1. ZB GaAs, $\mathrm{N_{As}}$–$\mathrm{S_{As}}$, charge +1, Cs symmetry, local vibrational mode: the highest of 3: RPBE at r2SCAN's lattice (remark: the cell may be too small) vibrational wavenumber in the harmonic approximation using a cell with 64 sites and a single k point 459 cm⁻¹
2. fivefold-coordinated site on GaF$_3$(01$\bar{1}$2), ligand transfer F* + NbCl5 → Cl* + NbFCl4, which hands Cl to a top Ga atom (originally bonded to 5 F), 2.01 nm² cell: rev-vdW-DF2//r2SCAN+rVV10 (remark: not checked against measurements; the ligand ends on another atom) reaction energy from the most stable bound state found to the separated products 1.49 eV
3. β-Ga2O3 (C2/m), Se on O's site, on the O site with 4 Ga neighbours at a mean 2.01 Å, net spin 0 μB at charge +4 and 1 μB at charge +3, in a metastable form at charge +3: HISS (remark: it has rearranged away from the named sites; one charge is never the lowest (negative U); an unsure charge correction; this method missed its lab check) (4+/3+) level relative to the valence band maximum 3.02 eV, (4+/3+) level's depth below the conduction band minimum 2.37 eV
4. gas-phase ligand-exchange reaction Mo(N(CH$_3$)$_2$)4 + Al(CH$_3$)$_3$ → Mo(N(CH$_3$)$_2$)3(CH$_3$) + Al(N(CH$_3$)$_2$)(CH$_3$)$_2$: ωB97X-D3(BJ) (remark: a ground state's spin is unsure) Δ$_r$S(298 K, 1 bar) 12.3 J/(mol K), change in zero-point energy on reaction 3.2 kJ/mol